post-reaction complex for the gas-phase ligand metathesis ZnCl2 + Al(C2H5)3 → Zn(C2H5)Cl + Al(C2H5)2Cl, 2S+1 = 1
functional: ωB97X-D3(BJ)
separation of the aluminum and chlorine atoms between which the reaction forms a bond: 2.28 Å
Mayer bond order of the Al–Cl bond formed in the reaction: 0.63